First-principles data

AlAu4Pd (No. 38)
functional: hybrid DFT (HSE06)
near-Fermi-level density of states (DOS, window half-width ≈ 0.4 eV): 0.280 states/eV per atom

Nb3Ti2N5 (110) (No. 139), 8.6 Å thick film
functional: SevenNet-0 (machine-learned potential)
specific surface energy: 0.90 J m-2